Computed values

With r2SCAN+rVV10, we obtain for monoclinic potassium sodium lead chloride KNaPbCl6 (P21) a first-step weight loss due to Cl2 release of 7.4 %.